rev-vdW-DF2 run on hydroxylated α-Al2O3(0001) slab bearing 15.3 bridging OH per square nanometer of surface, band of the O-H stretch of OH bonded to two Al (one mode per cell) at the reacting site after the step O-H* + (O)2HfCl2* → (O)3HfCl* + HCl (earlier: HfCl4 binds at O-H and loses Cl as HCl, then the grafted group loses Cl as HCl to another O-H), 1.4 nm² supercell (remark: not checked against measurements; the product may have lower forms) finished: IR intensity per cell with the field normal to the surface = 13 km/mol
DFT-PBEsol run on amorphous HfO2 with 6.7 OH per nm², band of the symmetric Hf-O stretch of OH bonded to two Hf (mixed with the Hf-O stretch of OH bonded to Hf; one mode per cell) at the reacting site before the step O-H* + MoO2Cl2 → O-MoO2Cl* + HCl, 1.2 nm² cell (remark: not checked against measurements; one small patch, and a learned potential made the glass; less sure, as it couples to atoms that were held) finished: IR intensity per cell with the field normal to the surface = 19 km/mol
DFT-PBEsol run on Si(100)-(2×1), with one H on each dimer atom, band of the antisymmetric deformation of CH3 bonded to O (4 modes per cell) at the reacting site after the step Si-H* + SiPh(OMe)3 → Si-SiPh(OMe)2* + MeOH, 1.2 nm² cell (remark: not checked against measurements; the product may have lower forms; rough, from few k-points) finished: in-plane IR intensity per cell (x + y) = 18 km/mol
rev-vdW-DF2 run on β-Si3N4(0001) with 6.0 NH2 and 6.0 NH per nm², band of the scissor of NH2 bonded to Hf (mixed with the scissor of NH2 bonded to Hf and Si; 2 modes per cell) at the reacting site after the step N-HfCl(NH2)2* + NH3 → N-Hf(NH2)3* + HCl (earlier: HfCl4 binds at N-H and loses Cl as HCl, then NH3 replaces the grafted group's Cl with NH2, releasing HCl (twice)), 1.5 nm² cell (remark: not checked against measurements; the product may have lower forms) finished: IR intensity per cell with the field normal to the surface = 7.3 km/mol
r²SCAN+rVV10 run on a-SiO2 (4.1 OH/nm²), band of the C-C stretch of CH3 bonded to C (mixed with the N-C stretch of CH2 bonded to C and N; the lower in wavenumber of 2 such; one mode per cell) at the reacting site before the step O-H* + (O)2Hf(NEtMe)2* → (O)3Hf(NEtMe)* + HNEtMe (earlier: Hf(NEtMe)4 binds at O-H and loses NEtMe as HNEtMe, then the grafted group loses NEtMe as HNEtMe to another O-H), 1.5 nm² supercell (remark: not checked against measurements; one small patch, and a learned potential made the glass) finished: IR intensity per cell with the field normal to the surface = 0.6 km/mol
r²SCAN+rVV10 run on clean Ir(111), band of the symmetric C-H stretch of CH3 bonded to C (the higher in wavenumber of 2 such; one mode per cell) at the reacting site after the step ZnEt2 → ZnEt* + Et*, 1.0 nm² supercell (remark: not checked against measurements; noisy force constants; the product may have lower forms) finished: IR intensity per cell with the field normal to the surface = 2.5 km/mol
r²SCAN+rVV10 run on amorphous InGaZnO4 with 6.9 OH per nm², band of the bend of OH bonded to Ga and In (the higher in wavenumber of 2 such; one mode per cell) at the reacting site after the step O-H* + HfCl4 → O-HfCl3* + HCl, 1.2 nm² cell (remark: not checked against measurements; one small patch, and a learned potential made the glass; the product may have lower forms) finished: IR intensity per cell with the field normal to the surface = 6.7 km/mol
DFT-PBEsol run on Ru(0001)-(2×2)-O (hcp hollow, 1/4 ML), band of the C-C stretch of CH bonded to two C and Pt (mixed with the bend of CH bonded to two C and Pt; the 3rd highest in wavenumber of 4 such; one mode per cell) at the reacting site after the step Pt(MeCp)Me3 → C9H15Pt* + H* (Pt(MeCp)Me3 dissociates at a C-H bond of the ring's methyl), 1.0 nm² supercell (remark: not checked against measurements; the product may have lower forms) finished: IR intensity per cell with the field normal to the surface = 0.1 km/mol
r²SCAN+rVV10 run on (0001)-oriented hexagonal La2O3 with a hydroxylated surface (OH coverage: 10.0 nm⁻²), band of the bend of OH bonded to three La (the 3rd highest in wavenumber of 4 such; 2 modes per cell) at the reacting site before the step O-H* + HfCl4 → O-HfCl3* + HCl, 1.2 nm² supercell (remark: not checked against measurements; one of several forms of this termination) finished: IR intensity per cell with the field normal to the surface = 9.7 km/mol
DFT-PBEsol run on Si0.5Ge0.5(100), with OH on each dimer's Si and H on its Ge, on alternate sides of the row, band of the O-H stretch of OH bonded to Si (one mode per cell) at the reacting site after the step O-H* + Hf(NMe2)4 → O-Hf(NMe2)3* + HNMe2, 1.2 nm² cell (remark: not checked against measurements; one random arrangement of the alloy; the product may have lower forms) finished: IR intensity per cell with the field normal to the surface = 36 km/mol
DFT-PBEsol run on clean Ag(111), band of the symmetric N-C stretch of CH3 bonded to N (one mode per cell) at the reacting site after the step SiMe3(NMe2) → SiMe3* + NMe2*, 1.2 nm² supercell (remark: not checked against measurements; the product may have lower forms) finished: IR intensity per cell with the field normal to the surface = 11 km/mol
DFT-PBEsol run on AlN(10-10) fully covered with Al–NH2 and N–H groups (one adsorbate per top-layer Al or N), band of the symmetric N-H stretch of hydrogen-bonded NH2 bonded to Al and Hf (one mode per cell) at the reacting site after the step N-H* + N-Hf(NH2)3* → (N)2Hf(NH2)2* + NH3 (earlier: HfCl4 binds at N-H and loses Cl as HCl, then NH3 replaces the grafted group's Cl with NH2, releasing HCl (three times)), 0.9 nm² supercell (remark: not checked against measurements; the product may have lower forms) finished: IR intensity per cell with the field normal to the surface = 0.1 km/mol
DFT-PBEsol run on bare (10-10) surface of GaN, band of the Ga-N stretch of N bonded to three Ga and Hf (one mode per cell) at the reacting site after the step Hf(NMe2)4 → Hf(NMe2)3* + NMe2*, 1.0 nm² supercell (remark: not checked against measurements; the product may have lower forms) finished: IR intensity per cell with the field normal to the surface = 44 km/mol
r²SCAN+rVV10 run on otherwise Cl-covered Ge(001)-2×1, band of the symmetric Si-H stretch of SiH3 bonded to Ge (one mode per cell) at the reacting site after the step SiH4(g) → SiH3* + H* (at the two atoms of one dimer (bare Ge and bare Ge)), 2.6 nm² cell (remark: not checked against measurements; the product may have lower forms) finished: IR intensity per cell with the field normal to the surface = 11 km/mol
r²SCAN+rVV10 run on clean Rh(111), band of the antisymmetric deformation of CH3 bonded to N (the higher in wavenumber of 2 such; 2 modes per cell) at the reacting site after the step SiMe3(NMe2) → SiMe3* + NMe2*, 1.0 nm² supercell (remark: not checked against measurements; the product may have lower forms) finished: IR intensity per cell with the field normal to the surface = 1.7 km/mol
DFT-PBEsol run on clean Mo(110), band of the B-F stretch of F bonded to B and Mo (one mode per cell) at the reacting site before the step F* + BF2* → BF3 (earlier: BF3 dissociates at its bond to F), 1.1 nm² supercell (remark: not checked against measurements) finished: IR intensity per cell with the field normal to the surface = 39 km/mol
r²SCAN+rVV10 run on clean W(110), band of the antisymmetric deformation of CH3 bonded to Si and W (mixed with the umbrella of CH3 bonded to Si and W; the lower in wavenumber of 2 such; 2 modes per cell) at the reacting site after the step SiMe3(NMe2) → SiMe3* + NMe2*, 1.1 nm² supercell (remark: not checked against measurements; the product may have lower forms) finished: IR intensity per cell with the field normal to the surface = 0.3 km/mol
DFT-PBEsol run on bare (110) surface of GaAs, band of the antisymmetric C-H stretch of CH3 bonded to N (the higher in wavenumber of 2 such; 2 modes per cell) at the reacting site after the step SiMe3(NMe2) → SiMe3* + NMe2*, 1.4 nm² supercell (remark: not checked against measurements; the product may have lower forms) finished: IR intensity per cell with the field normal to the surface = 5.2 km/mol
r²SCAN+rVV10 run on bare rutile-type TiO2(110), band of the Mo-O stretch of O bonded to Mo (one mode per cell) at the reacting site after the step MoO2Cl2 → MoO2Cl* + Cl*, 1.1 nm² supercell (remark: not checked against measurements; the product may have lower forms) finished: IR intensity per cell with the field normal to the surface = 78 km/mol